Calculated properties

Compound & Symmetry & Case & Functional & Result \\
\hline
PbNb$_{6}$S$_{16}$ & Amm2, orthorhombic & at 2 GPa & SCAN+rVV10 & calculated E$_{gap}$ 0.00 eV \\
MnPdO$_{4}$ & P2$_{1}$/c, monoclinic & - & r²SCAN & cell volume per atom 9.8 A^3/atom \\